Al₂TeSe₄ (space group I4/m, tetragonal) by HSE06 hybrid DFT (remark: doubtful: it includes the strain energy of another functional's geometry) => ΔE_mix vs. I4/m Al₂Se₅ and I4/m Al₂Te₅ -106.1 meV per atom